Relaxed structures from a DFT study of interstitial H in amorphous Ga-Sn oxide (Ga:Sn = 1:1)

They can include metastable forms and reference structures, such as a clean host or a free molecule. Learned potentials proposed many of the starting structures, and made any amorphous part.

A periodic cell (Ga28HO98Sn28, charge -1), relaxed in r2SCAN:
155
Lattice="12.3289 0 0 0 12.3289 0 0 0 12.3289" pbc="T T T"
O 3.8 4.913 0.143
Ga 11.206 11.36 0.145
O 5.696 2.827 0.253
Sn 8.154 6.729 0.263
O 6.174 0.085 0.429
O 6.747 5.263 0.545
Sn 2.409 6.497 0.578
O 4.349 7.296 0.607
Sn 11.577 8.221 0.727
Sn 0.597 3.26 0.81
O 9.592 5.196 0.796
O 1.315 8.35 0.77
O 9.567 8.008 0.931
O 10.162 0.408 0.962
Sn 3.8 3.112 0.957
Sn 2.036 0.415 1.137
O 8.45 2.377 1.104
O 8.469 10.477 1.217
O 5.219 10.122 1.363
O 7.119 7.887 1.604
Sn 6.995 3.638 1.661
O 11.923 10.329 1.721
O 3.803 1.254 1.778
O 0.524 1.517 2.038
Sn 6.873 11.358 1.965
O 2.253 3.656 2.097
Ga 1.563 9.563 2.12
O 12.145 4.384 2.306
O 11.688 7.016 2.304
Sn 5.196 7.961 2.276
O 2.466 11.173 2.328
Ga 9.384 1.134 2.474
O 2.448 6.358 2.54
Sn 8.68 8.98 2.528
Sn 10.181 4.564 2.58
O 5.297 3.295 2.726
O 7.698 0.636 3.021
O 8.117 4.719 3.038
O 3.166 8.783 2.95
O 10.332 2.622 3.158
Ga 4.121 10.48 3.299
O 5.356 11.927 3.402
Sn 1.469 4.947 3.457
O 5.54 6.325 3.457
O 10.572 0.143 3.615
Sn 4.805 1.533 3.561
O 10.395 9.059 3.602
O 7.768 10.457 3.744
O 5.48 9.199 3.801
Sn 11.53 10.739 3.834
Sn 12.031 1.663 3.934
O 0.709 9.276 3.854
O 8.049 7.773 4.037
Ga 11.408 7.387 4.076
O 10.518 5.554 4.253
Ga 7.391 6.082 4.384
O 0.714 12.242 4.365
O 3.135 1.453 4.516
O 0.725 3.367 4.546
O 3.139 4.412 4.784
O 0.859 6.555 4.761
Ga 7.224 12.202 4.754
Sn 2.301 8.531 4.886
O 6.246 1.58 5.006
O 3.174 10.478 5.011
Ga 6.975 9.116 5.053
O 6.339 4.651 5.156
Sn 4.609 5.717 5.166
O 8.897 3.147 5.591
Sn 2.414 12.288 5.591
O 3.568 7.31 5.69
Ga 7.031 3.08 5.77
Ga 9.789 4.799 5.803
O 11.002 10.593 5.833
O 6.417 10.837 5.805
O 11.422 1.797 5.911
Ga 1.954 3.444 5.932
O 6.212 7.551 5.919
O 8.613 0.187 5.974
O 8.538 6.108 6.039
O 11.136 7.582 5.973
O 8.546 9.281 6.292
Ga 9.668 1.649 6.555
O 1.206 8.598 6.633
O 1.83 1.751 6.722
Ga 9.391 7.692 6.696
Ga 9.288 10.924 6.748
Sn 0.372 6.441 6.84
O 3.994 0.071 6.91
Ga 0.023 9.979 6.924
O 11.162 4.948 7.018
O 1.102 11.516 6.956
O 1.581 4.825 7.09
Ga 5.257 11.06 7.122
O 4.853 5.536 7.303
Sn 0.126 0.919 7.534
O 6.76 2.869 7.543
Sn 5.283 7.546 7.648
O 10.529 0.265 7.682
O 4.612 9.479 7.793
O 9.631 2.795 8.145
O 3.927 2.861 8.414
O 3.119 7.415 8.371
O 6.037 12.134 8.442
Ga 11.156 3.832 8.486
O 9.788 7.384 8.472
O 11.275 9.85 8.465
O 0.212 2.645 8.597
Sn 5.559 4.137 8.633
O 8.834 11.002 8.649
O 7.07 7.974 8.729
Sn 4.179 0.792 8.824
O 7.51 5.02 8.801
O 0.338 6.953 8.82
Ga 2.044 2.993 8.986
Ga 8.069 3.219 9.114
Ga 8.309 6.63 9.243
O 3.187 11.234 9.234
Ga 10.588 11.548 9.245
Sn 3.126 9.207 9.292
O 0.072 12.199 9.293
H 4.981 7.617 9.485
O 2.338 1.262 9.597
Ga 3.13 6.022 9.585
Ga 7.425 11.67 9.616
O 1.951 4.62 9.76
Sn 11.832 8.52 9.847
O 6.412 2.903 10.001
O 11.36 4.758 10.041
O 1.284 9.628 9.986
O 4.803 5.395 10.062
Ga 6.129 8.66 10.274
Sn 1.63 11.782 10.425
Ga 0.563 5.756 10.538
O 4.887 0.575 10.684
O 7.874 0.813 10.706
O 9.061 3.222 10.73
O 6.664 10.392 10.728
O 9.036 6.148 10.893
O 2.247 6.936 10.929
O 4.373 9.333 10.868
O 10.331 12.194 10.922
O 11.746 7.146 11.302
O 6.611 7.246 11.33
Ga 6.279 1.579 11.365
Ga 10.128 4.595 11.415
O 11.231 9.66 11.55
Sn 9.57 1.568 11.758
Sn 4.924 11.087 11.815
Ga 5.285 5.929 11.864
O 2.976 11.588 12.008
O 0.554 12.15 12.124
O 11.129 2.994 12.219
O 2.159 2.204 12.278
O 0.918 5.117 12.309

A periodic cell (Ga28HO98Sn28, charge -1), relaxed in HSE06:
155
Lattice="12.3289 0 0 0 12.3289 0 0 0 12.3289" pbc="T T T"
O 5.681 2.824 0.241
O 3.8 4.913 0.161
Ga 11.239 11.37 0.15
Sn 8.153 6.72 0.264
O 6.178 0.084 0.442
O 6.75 5.253 0.537
Sn 2.397 6.488 0.583
O 4.338 7.286 0.628
Sn 11.565 8.223 0.736
Sn 0.598 3.261 0.821
O 9.59 5.186 0.795
O 1.298 8.341 0.783
O 9.555 8.008 0.926
O 10.155 0.394 0.95
Sn 3.796 3.118 0.97
Sn 2.047 0.425 1.145
O 8.445 2.368 1.096
O 8.438 10.45 1.229
O 5.228 10.119 1.353
Sn 6.991 3.622 1.633
O 7.117 7.857 1.616
O 11.923 10.331 1.733
O 3.793 1.27 1.789
O 0.537 1.519 2.045
Sn 6.863 11.343 1.972
O 2.251 3.667 2.101
Ga 1.553 9.563 2.119
O 12.14 4.385 2.302
O 11.665 7.022 2.293
Sn 5.196 7.96 2.275
O 2.467 11.168 2.307
Ga 9.393 1.111 2.469
O 2.414 6.354 2.531
Sn 8.666 8.967 2.534
Sn 10.174 4.528 2.563
O 5.316 3.261 2.708
O 7.715 0.605 3.017
O 8.103 4.689 3.011
O 3.151 8.787 2.958
O 10.34 2.599 3.144
Ga 4.106 10.48 3.295
O 5.348 11.922 3.378
Sn 1.462 4.946 3.463
O 5.519 6.34 3.476
O 10.592 0.129 3.605
Sn 4.816 1.519 3.558
O 10.385 9.057 3.592
O 7.751 10.442 3.742
O 5.464 9.201 3.786
Sn 11.525 10.723 3.842
Sn 12.039 1.648 3.934
O 0.707 9.288 3.853
O 8.018 7.764 4.032
Ga 11.393 7.354 4.063
O 10.492 5.521 4.222
Ga 7.373 6.047 4.327
O 0.715 12.238 4.373
O 3.164 1.425 4.52
O 0.73 3.352 4.53
O 3.122 4.441 4.805
O 0.816 6.533 4.75
Ga 7.245 12.197 4.752
Sn 2.287 8.549 4.884
O 6.262 1.572 4.986
Ga 6.947 9.111 5.047
O 3.157 10.487 5.009
O 6.299 4.642 5.138
Sn 4.598 5.742 5.193
O 8.883 3.125 5.593
Sn 2.414 12.294 5.596
O 3.522 7.309 5.676
Ga 7.015 3.084 5.763
Ga 9.775 4.778 5.781
O 10.989 10.575 5.848
O 6.406 10.848 5.791
O 11.425 1.786 5.903
Ga 1.921 3.475 5.941
O 11.091 7.548 5.939
O 6.165 7.577 5.943
O 8.631 0.167 5.98
O 8.498 6.065 5.967
O 8.517 9.265 6.283
Ga 9.677 1.639 6.558
Ga 9.333 7.648 6.637
O 1.159 8.591 6.603
O 1.828 1.765 6.712
Ga 9.27 10.893 6.746
Sn 0.32 6.457 6.831
O 3.988 0.075 6.928
Ga 0.017 9.991 6.941
O 1.095 11.528 6.946
O 11.142 4.936 7.001
O 1.534 4.861 7.075
Ga 5.272 11.086 7.123
O 4.858 5.562 7.325
Sn 0.139 0.933 7.533
O 6.742 2.898 7.535
O 10.561 0.288 7.701
Sn 5.299 7.56 7.688
O 4.655 9.503 7.817
O 9.626 2.802 8.139
O 3.936 2.868 8.426
O 9.732 7.287 8.371
O 3.137 7.47 8.398
O 6.059 12.157 8.432
Ga 11.156 3.836 8.478
O 11.325 9.839 8.52
O 0.226 2.657 8.587
Sn 5.556 4.147 8.645
O 8.86 11.017 8.642
Sn 4.202 0.811 8.826
O 7.484 5.011 8.825
O 0.327 6.979 8.816
O 7.063 7.969 8.767
Ga 2.054 3.004 9.005
Ga 8.065 3.219 9.108
Ga 8.308 6.613 9.236
O 3.211 11.267 9.24
Ga 10.62 11.554 9.244
Sn 3.197 9.255 9.305
O 0.118 12.203 9.289
H 4.979 7.633 9.515
O 2.373 1.287 9.619
Ga 3.127 6.056 9.589
Ga 7.442 11.679 9.61
O 1.952 4.647 9.733
Sn 11.983 8.569 9.909
O 6.413 2.885 9.986
O 11.358 4.753 10.042
O 1.372 9.664 10.027
O 4.789 5.4 10.071
Ga 6.16 8.673 10.308
Sn 1.668 11.826 10.435
Ga 0.556 5.751 10.541
O 4.922 0.562 10.668
O 7.889 0.806 10.721
O 9.072 3.205 10.723
O 6.678 10.411 10.724
O 9.026 6.142 10.896
O 2.232 6.931 10.945
O 4.404 9.358 10.888
O 10.371 12.211 10.917
O 11.765 7.168 11.305
Ga 6.29 1.577 11.365
Ga 10.12 4.584 11.412
O 6.604 7.252 11.36
O 11.276 9.669 11.57
Sn 9.58 1.562 11.757
Sn 4.943 11.103 11.825
Ga 5.279 5.931 11.876
O 3.007 11.632 12.006
O 0.587 12.148 12.131
O 11.131 2.987 12.228
O 2.158 2.214 12.299
O 0.925 5.1 12.302

A periodic cell (Ga28HO98Sn28, charge -1), relaxed in r2SCAN:
155
Lattice="12.3289 0 0 0 12.3289 0 0 0 12.3289" pbc="T T T"
O 3.789 4.904 0.074
O 5.715 2.861 0.242
Sn 8.149 6.728 0.253
Ga 11.294 11.426 0.286
O 6.179 0.093 0.443
O 6.746 5.271 0.522
Sn 2.379 6.479 0.584
O 4.322 7.278 0.611
Sn 11.56 8.085 0.639
O 9.573 5.187 0.709
Sn 0.631 3.241 0.753
Sn 3.816 3.104 0.933
O 1.274 8.303 0.878
O 10.178 0.451 1.006
O 9.534 7.952 0.956
O 8.433 2.359 1.088
Sn 2.04 0.398 1.176
O 8.433 10.434 1.232
O 5.276 10.058 1.295
Sn 7.023 3.648 1.64
O 3.833 1.246 1.758
O 7.149 7.787 1.767
O 12.259 10.748 1.927
Sn 6.873 11.351 1.96
O 0.552 1.553 2.052
O 2.292 3.656 2.081
Ga 1.533 9.618 2.142
O 12.21 4.387 2.237
Sn 5.178 8.009 2.233
O 11.56 6.928 2.309
O 2.559 11.176 2.381
Ga 9.388 1.213 2.491
Sn 10.277 4.715 2.511
Sn 8.723 8.967 2.546
O 2.496 6.33 2.552
O 5.332 3.284 2.715
O 8.158 4.797 2.947
O 7.728 0.6 3.034
O 3.158 8.772 2.979
O 10.345 2.727 3.102
Sn 1.468 4.929 3.429
Ga 4.084 10.495 3.363
O 5.374 11.883 3.371
Sn 4.851 1.5 3.528
O 5.573 6.392 3.513
O 10.495 9.188 3.457
O 10.555 0.249 3.686
O 5.452 9.204 3.792
O 7.8 10.422 3.797
Sn 11.609 10.878 3.847
Sn 12.011 1.736 3.929
O 0.681 9.177 3.899
Ga 11.592 7.601 4.013
Ga 7.401 6.032 4.248
O 8.247 7.784 4.205
O 10.644 5.453 4.273
O 0.74 0.009 4.421
O 3.187 1.435 4.489
O 0.692 3.41 4.555
O 3.092 4.363 4.766
O 0.945 6.601 4.763
Ga 7.299 12.184 4.782
Sn 2.317 8.47 4.9
O 6.26 1.508 5.001
O 6.312 4.535 5.027
Ga 6.894 9.194 4.988
Sn 4.601 5.562 5.093
O 3.153 10.462 5.057
O 8.864 3.01 5.533
Sn 2.449 12.324 5.611
Ga 9.812 4.616 5.67
O 3.744 7.322 5.685
Ga 7.009 3.023 5.765
O 11.129 10.57 5.792
O 6.405 10.85 5.825
O 11.422 1.828 5.946
O 8.459 5.846 5.856
O 11.073 7.583 5.855
O 8.67 0.121 6.008
Ga 1.893 3.465 5.963
O 6.475 7.72 6.039
Ga 9.234 7.496 6.245
O 8.619 9.354 6.48
Ga 9.666 1.615 6.561
O 1.834 1.768 6.706
O 1.263 8.544 6.667
Sn 0.265 6.415 6.812
O 4.025 0.145 6.926
Ga 9.593 11.018 6.861
O 11.084 4.912 6.975
Ga 0.13 9.971 6.994
O 1.172 11.53 6.996
O 1.555 4.878 7.062
O 4.896 5.524 7.19
Ga 5.259 11.126 7.154
H 8.151 9.248 7.328
Sn 5.073 7.592 7.385
Sn 0.147 0.922 7.541
O 6.697 2.809 7.525
O 10.543 0.236 7.709
O 4.539 9.531 7.74
O 9.586 2.754 8.135
O 9.346 7.29 8.124
O 11.19 9.923 8.319
O 3.891 2.926 8.415
Ga 11.109 3.809 8.449
O 6.07 12.174 8.467
O 0.208 2.674 8.564
Sn 5.532 4.142 8.592
O 3.41 7.448 8.585
O 7.441 4.932 8.72
O 8.851 10.972 8.711
O 0.075 6.963 8.752
O 6.577 7.832 8.836
Sn 4.212 0.865 8.857
Ga 2.014 3.024 9.025
Ga 8.026 3.142 9.123
Ga 8.022 6.576 9.169
Sn 3.083 9.331 9.276
O 3.354 11.343 9.314
Ga 10.674 11.492 9.334
O 0.088 12.27 9.311
O 2.346 1.305 9.599
Sn 10.811 8.149 9.597
Ga 7.47 11.725 9.627
O 1.925 4.686 9.72
Ga 3.163 6.02 9.73
O 6.355 2.884 9.979
O 11.335 4.763 9.97
O 4.893 5.505 10.033
O 1.33 9.808 9.952
Ga 6.14 8.746 10.388
Sn 1.655 11.798 10.43
Ga 0.516 5.853 10.49
O 4.885 0.63 10.731
O 7.9 0.863 10.704
O 9.042 3.241 10.724
O 8.92 6.193 10.776
O 4.407 9.269 10.8
O 6.675 10.464 10.754
O 2.184 6.983 10.942
O 10.363 12.195 10.971
Ga 10.13 4.635 11.342
Ga 6.304 1.59 11.393
O 11.576 6.948 11.358
O 6.575 7.335 11.432
Sn 9.623 1.585 11.758
Sn 4.914 11.115 11.802
Ga 5.282 5.932 11.884
O 11.218 9.737 11.945
O 2.979 11.538 12.054
O 0.589 12.275 12.109
O 11.154 3.009 12.166
O 2.206 2.195 12.266
O 0.959 5.09 12.254

A periodic cell (Ga28HO98Sn28, charge -1), relaxed in HSE06:
155
Lattice="12.3289 0 0 0 12.3289 0 0 0 12.3289" pbc="T T T"
O 3.796 4.899 0.102
O 5.698 2.853 0.239
Sn 8.144 6.716 0.261
Ga 11.311 11.424 0.291
O 6.168 0.081 0.459
O 6.749 5.257 0.519
Sn 2.371 6.466 0.585
O 4.315 7.263 0.636
Sn 11.55 8.062 0.636
O 9.567 5.175 0.719
Sn 0.632 3.24 0.765
Sn 3.806 3.101 0.949
O 1.262 8.288 0.88
O 10.166 0.434 0.995
O 9.521 7.929 0.97
O 8.426 2.352 1.089
Sn 2.045 0.395 1.171
O 8.398 10.399 1.241
O 5.282 10.04 1.284
Sn 7.017 3.632 1.623
O 3.813 1.257 1.775
O 7.146 7.758 1.786
O 12.279 10.766 1.94
O 0.563 1.552 2.05
Sn 6.86 11.33 1.966
O 2.286 3.663 2.088
Ga 1.528 9.606 2.137
O 12.2 4.402 2.224
Sn 5.184 8.008 2.235
O 11.559 6.955 2.318
O 2.568 11.158 2.344
Ga 9.391 1.19 2.484
Sn 10.26 4.671 2.509
O 2.466 6.326 2.541
Sn 8.719 8.954 2.552
O 5.353 3.247 2.704
O 8.136 4.768 2.936
O 7.742 0.563 3.029
O 3.143 8.765 3
O 10.352 2.702 3.085
O 5.361 11.872 3.346
Sn 1.451 4.936 3.424
O 10.487 9.213 3.448
Ga 4.066 10.49 3.364
Sn 4.865 1.48 3.523
O 5.557 6.407 3.545
O 10.577 0.248 3.673
O 5.437 9.204 3.782
O 7.783 10.406 3.792
Sn 11.622 10.885 3.839
Sn 12.02 1.728 3.921
O 0.677 9.18 3.899
Ga 11.604 7.643 4.002
Ga 7.387 6.015 4.224
O 8.232 7.781 4.208
O 10.623 5.405 4.255
O 0.754 0.019 4.415
O 3.226 1.423 4.505
O 0.697 3.403 4.529
O 3.075 4.398 4.774
O 0.938 6.611 4.761
Ga 7.332 12.176 4.786
Sn 2.309 8.469 4.904
O 6.283 1.499 4.979
O 6.281 4.532 5.027
Ga 6.874 9.203 4.984
O 3.131 10.472 5.049
Sn 4.589 5.574 5.119
O 8.852 3.004 5.542
Sn 2.457 0.007 5.613
Ga 9.793 4.612 5.666
O 3.741 7.336 5.7
Ga 6.995 3.023 5.759
O 8.439 5.838 5.827
O 11.047 7.556 5.824
O 11.152 10.579 5.77
O 6.397 10.864 5.813
O 11.43 1.829 5.932
O 8.701 0.106 6.008
Ga 1.869 3.485 5.955
O 6.474 7.76 6.07
Ga 9.2 7.494 6.218
O 8.638 9.368 6.479
Ga 9.675 1.615 6.556
O 1.242 8.556 6.646
O 1.837 1.787 6.694
Sn 0.227 6.42 6.797
O 4.021 0.147 6.941
Ga 9.634 11.008 6.877
O 1.516 4.902 7.031
O 11.062 4.912 6.971
Ga 0.141 9.998 6.985
O 1.175 11.557 6.983
O 4.901 5.541 7.207
Ga 5.268 11.139 7.155
H 8.179 9.254 7.324
Sn 5.075 7.605 7.401
Sn 0.157 0.939 7.528
O 6.687 2.836 7.518
O 10.566 0.26 7.703
O 4.548 9.543 7.747
O 9.588 2.762 8.131
O 9.31 7.287 8.091
O 11.175 9.977 8.277
O 3.907 2.921 8.44
Ga 11.116 3.812 8.443
O 0.225 2.683 8.547
O 6.077 12.182 8.465
Sn 5.537 4.143 8.604
O 3.433 7.475 8.616
O 7.434 4.933 8.737
O 0.054 6.955 8.73
O 8.865 11.014 8.721
Sn 4.224 0.867 8.863
O 6.556 7.816 8.87
Ga 2.026 3.021 9.043
Ga 8.037 3.156 9.124
Ga 8.023 6.578 9.165
Sn 3.113 9.358 9.283
O 3.361 11.36 9.309
Ga 10.691 11.526 9.327
O 0.117 12.287 9.296
O 2.37 1.314 9.619
Sn 10.794 8.154 9.586
Ga 7.471 11.731 9.636
O 1.925 4.7 9.687
Ga 3.162 6.03 9.733
O 1.361 9.83 9.935
O 6.375 2.874 9.972
O 11.338 4.747 9.975
O 4.879 5.485 10.05
Ga 6.143 8.743 10.415
Sn 1.67 11.809 10.424
Ga 0.511 5.845 10.494
O 4.918 0.613 10.718
O 7.908 0.85 10.74
O 9.063 3.229 10.723
O 6.67 10.466 10.749
O 8.897 6.183 10.785
O 4.413 9.288 10.809
O 2.179 6.966 10.954
O 10.404 12.226 10.966
Ga 10.133 4.638 11.347
Ga 6.31 1.59 11.396
O 11.57 6.903 11.386
O 6.564 7.338 11.466
Sn 9.632 1.585 11.763
Sn 4.924 11.118 11.81
Ga 5.279 5.925 11.899
O 11.21 9.73 11.995
O 3.001 11.571 12.037
O 0.612 12.252 12.109
O 11.158 3.002 12.183
O 0.989 5.06 12.244
O 2.202 2.198 12.286
